First-principles data

Rb2BaSnSb2 in Pmc21 by r²SCAN+rVV10 -> computed minimum direct band gap 0.41 eV, computed Eg (with SOC) 0.23 eV
LiGdBr4 in I41/a by r²SCAN+rVV10 -> gadolinium site moment 6.99 Bohr magnetons
cubic Sr₃AsCl₃ in #221 by r²SCAN+SOC -> spin-orbit split-off energy 0.19 eV, valence-band spin splitting Δv 0.00 meV, linear spin-splitting coefficient for holes 0.00 eV Å, split-off gap in the conduction band 0.00 eV, SOC-induced conduction-band spin splitting 0.00 meV
Hf4Rh5In in P4/mmm by DFT-r2SCAN -> real part ε1 of the complex permittivity for 633 nm light -0.72, imaginary part of the dielectric function at 633 nm 11
PbCdMnF6 in P-31c by r²SCAN+U -> computed energy gap 2.89 eV
monoclinic Sc₆CS₅ in #12 by DFT-r2SCAN -> optical reflectivity R at 450 nm 19 %, optical reflectivity R at 550 nm 15 %, optical reflectivity R at 633 nm 33 %, optical reflectivity R at 650 nm 37 %
orthorhombic KCuThSe₃ in #63 by r²SCAN+rVV10 shifted to the HSE06 gap -> n∞ 2.44, ion-clamped dielectric constant 5.97, index of refraction n for 589 nm light 2.62, static electronic birefringence 0.219, Δn(589 nm) 0.289, direct absorption onset at α = 1 μm⁻¹ 2.94 eV
cubic Zr₃Pd₃Bi₄ in #220 by DFT-r2SCAN -> formation energy -0.49 eV per atom
monoclinic Ag₂TiV₂Te₆ in #12 by r²SCAN+rVV10 -> formation energy -0.42 eV per atom
ZnInAlS4 in I-4 by DFT-r2SCAN -> average volume per atom 22.7 Å³/atom
monoclinic InMoO₄ in #14 by r²SCAN+U -> shear modulus 67.4 GPa, elastic modulus (E) 179 GPa, Poisson ratio (ν) 0.33, density ρ 6.33 g/cc, bulk modulus under hydrostatic loading 171 GPa, A^U 0.42
Pd5CuAl6 in Cmmm by DFT-r2SCAN -> average Bader volume of Pd 22.1 Å³, average Bader volume of Cu 16.5 Å³, average Bader volume of Al 6.8 Å³